PBE with saddles run on Cu with 0.1% Zr, 130 nm grains and Σ5(310) boundaries finished: solute left in the grains = 0.012 at%, segregation energy = -1.63 eV, log10 of the lifetime in hours = 6.38